First-principles data

Within r²SCAN, V4InGeN2 in P-6m2 is found to have a unit-cell edge length a of 3.002 Å, a c lattice constant of 12.61 Å, a mass per unit volume of 7.074 g/cc and a mean nearest-neighbour distance of 2.191 Å.